First-principles data

crystal; symmetry; system; functional; result
O5SnW; Amm2; at the lattice parameters of IrWO5; DFT-r2SCAN; "mean distance to the nearest neighbour 1.866 Å; mean distance from the Sn site to its 6 nearest neighbours 2.004 Å"
Mg2NaP2Rb; P4mm; at the lattice parameters of KNaMg2P2; DFT-PBEsol; "mean distance to the nearest neighbour 2.798 Å; mean distance from the Rb site to its 13 nearest neighbours 3.468 Å"